{"compound": "InSc2N3", "space_group": "I-4m2, No. 119", "system": "on the lattice of InGa2N3", "method": "HSE", "calculated E_gap [eV]": 3.2}